Calculated properties

1. SiC (carborundum) (No. 173): DFT-r2SCAN energy relative to the most stable decomposition products 38 meV atom⁻¹
2. BeSe (beryllium selenide) (No. 59): a learned potential, on slabs that it relaxed and DFT didn't weighted surface energy ⟨γ⟩ from the Wulff construction (slabs optimised with an ML potential, not with DFT) 0.59 J m⁻², area fraction of the dominant facet family in the Wulff shape (MLIP-relaxed slabs, no DFT relaxation) 42 %, Wulff shape flatness (MLIP-relaxed slabs, no DFT relaxation) 1.71, elongation of the Wulff construction from slabs optimized with a machine learning interatomic potential but not with DFT 1.11, sphericity of the equilibrium crystal shape from slabs relaxed with a machine-learning potential rather than DFT 0.85
3. Al3FeMn2 (No. 123): DFT-r2SCAN formation energy -0.3 eV/atom
4. OsIr2 (Cmcm), (310) surface: DFT-r2SCAN work function 5.4 eV
5. Pt2Hf5N4 (R-3m): DFT-r2SCAN total magnetic moment per atom 0.0 μ_B/atom
6. CaF6Sn (No. 148): DFT-r2SCAN formation energy -3.3 eV/atom
7. AsCa4HfS23Sc7Zr4 (No. 1), V(S) (q = 0) defect, in the sulfur-rich limit: DFT-r2SCAN ΔEf 3.9 eV
8. Al3Cd2Cu3Se2Te8Zn2 (No. 5): DFT-r2SCAN G-modulus 23 GPa, Young's modulus 60 GPa
9. InRhY (No. 189): DFT-r2SCAN total magnetic moment per atom 0.0 μ_B/atom
10. GaO9V3 (No. 15), (100) slab: DFT-r2SCAN adsorption energy for NH3 bound to a cationic metal or metalloid centre -1.84 eV
11. CaO6Ti4 (No. 63): DFT-r2SCAN formation energy -3.0 eV/atom
12. LiH2AsO4 (lithium dihydrogen arsenate) (No. 12): r2SCAN+D4 volumetric mass density 3.67 g/cm3, energy relative to the most stable decomposition products 28 meV atom⁻¹
13. As7PtTe14Ti14 (No. 148): DFT-r2SCAN total magnetic moment per atom 0.0 μ_B/atom
14. Hf2Re5WY (No. 20), (021) slab: DFT-r2SCAN specific surface energy 2.9 J m⁻²
15. Lu16NO55PZr15 (No. 6): DFT-r2SCAN volume 16 Å³/atom
16. Na2Th2Ir5Si5 (Amm2): r2SCAN+rVV10 volumetric mass density 10.34 g/cm3, energy relative to the most stable decomposition products 80 meV atom⁻¹, crystal binding energy relative to isolated atoms 6.36 eV/atom, DOS at the Fermi level 0.42 per eV per atom
17. B5Hf10Se6 (No. 164), (0001) slab: DFT-r2SCAN work function 5.8 eV
18. IrLaSi3 (No. 107): DFT-r2SCAN G-modulus 72 GPa, Young's modulus 183 GPa
19. K6TeS2 (Immm), (101) surface: DD-RSH-CAM, as a correction to r2SCAN IP (DD-RSH-CAM, most stable surface) 4.49 eV, EA (DD-RSH-CAM) 0.24 eV
20. HfN3Y2 (No. 71): DFT-r2SCAN G-modulus 152 GPa, Young's modulus 364 GPa
21. K2SSe3ZnZr (No. 6), elements: metals: r2SCAN+rVV10 lowest energy change on exchanging the positions of two dissimilar atoms 1.75 eV
22. AlGaMo (No. 153), (0001) slab: DFT-r2SCAN non-dissociative H2 adsorption energy with the r2SCAN functional -0.47 eV
23. ordered Ba2Zr0.8Ti0.2S4 (No. 87): DFT-HSE06 computed E_gap with SO coupling 1.19 eV
24. CuGa8Li7S16 (No. 81), (112) slab: r2SCAN+rVV10 specific surface energy 0.8 J m⁻²
25. Ca4NdO13V3 (No. 147): r2SCAN+U volume 14 Å³/atom
26. Cl2F4Sr3 (No. 129): r2SCAN+rVV10 K0 63 GPa
27. CaO4Y2 (No. 227): r2SCANh total magnetic moment per atom 0.0 μ_B/atom
28. La5Na5O26V6 (No. 6): r2SCAN+U volumetric mass density 4.09 g/cm3, energy relative to the most stable decomposition products 86 meV atom⁻¹
29. N3ZnZr6 (No. 11), He(i) defect: DFT-r2SCAN binding energy of a single interstitial He atom -2.05 eV, effective volume of one added helium atom 5.8 Å3, difference in total cell magnetic moment (with minus without one interstitial He atom) 0.00 Bohr magnetons
30. C2TiW (No. 166): DFT-r2SCAN formation energy -0.6 eV/atom
31. OsV (No. 221): DFT-r2SCAN maximum local moment m_max 0.82 Bohr magnetons, saturation magnetic polarisation Js 0.31 T, modulus of the electron spin polarization P(EF) 65 %, energy of the lowest non-ferromagnetic order relative to the ferromagnetic state 41 meV per magnetic atom
32. As4ClK3O12Ta2 (No. 147), Ge(As) defect: the study of a defect (r2SCAN, against HSE06's band edges) impurity formation energy for a Fermi level at the center of the band gap 0.95 eV